Calculated properties

compound & space group & functional & formation energy [eV/atom] & lab value \\
\hline
Hf6CO & P-31c & r2SCAN+rVV10 & -1.02 & - \\
La3Ni2Sn3 & Cmcm & GGA-PBEsol & -0.67 & - \\
SrGe4O9 & P321 & HSEsol & -2.05 & - \\
Cs3Bi2I6Br3 & P-3m1 & r2SCAN+rVV10 & -1.21 & - \\
Ca3Ga2P4 & C2/c & r²SCAN & -1.05 & - \\
Sr7Ti12SnO32 & Cm & HSE & -3.15 & - \\
NiSb3 & Im-3 & r²SCAN & -0.13 & - \\
Ni5Si & P4/mmm & r²SCAN & -0.26 & - \\
Sr4Zr4O11 & Pm & r2SCAN+rVV10 & -3.47 & - \\
C15b HfNi5 & - & r²SCAN & -0.32 & - \\
KNd2NbO6 & P21/c & r²SCAN & -3.17 & - \\
Sr7Os4O19 & C2/m & r²SCAN & -2.21 & - \\
Ag8Cu8Hg8MnGe7S32 & I-4 & r²SCAN & -0.34 & - \\
manganese (Mn) & P4132 & r²SCAN & 0.02 & formation enthalpy = 2 kJ/mol (β, 298 K) \\
In6WO12 & R-3 & r²SCAN & -1.95 & - \\
Mg2HgCdS4 & I-42m & HSE & -1.04 & - \\